Compound	Space group	Case	Method	Density of states within about 0.2 eV of the Fermi energy [states/eV per atom]	Energy difference ΔE with respect to the unstrained lattice [meV atom⁻¹]	Uniaxial stress σ (positive in tension) [GPa]
rhombohedral Hf$_{3}$Al$_{2}$B$_{4}$	R32	-1.6% uniaxial strain along [1-100]	BEEF-vdW	0.134	2.861	-4.633